According to optB88-vdW, AgCu$_2$AsSe$_4$ in P-42m, tetragonal has a density of states N(E) averaged over approximately E$_F$ ± 0.2 eV of 0.742 states/eV per atom.

According to PBEsol, GaB$_3$N$_2$P$_2$ in Pm, monoclinic has a crystal density of 3.375 g/cc, an average nearest-neighbor distance of 1.663 Å, an a-axis length of 3.449 Å, a length of lattice vector b of 2.717 Å, a lattice parameter c of 10.09 Å and a lattice angle β of the conventional cell of 90.07 °.

According to PET-OMat-S (machine-learned potential), Hf2VGe2 in P4/mbm has an elastic stiffness coefficient c$_{44}$ of 111.4 GPa, a ν$_H$ of 0.253, a polycrystalline longitudinal sound velocity of 4.968 km s⁻¹, a v$_t$ (polycrystal) of 2.857 km s⁻¹ and a Θ$_D$ (elastic) of 364.3 K.

At the PBEsol level, Hf$_3$Pt$_2$NiAl$_3$ in P-62m, hexagonal shows a volume per atom of 16.5 Å³/atom.